Simulation summary

Calculations on SrMg₄InPd₂ (space group Immm) with DFT (PBEsol) (remark: doubtful: the cell and its end members may not have kept one structure) yield an energy of mixing ΔE_mix (reference states: SrMg₅Pd₂ and SrIn₅Pd₂, both in space group Immm) of -15.11 meV/atom.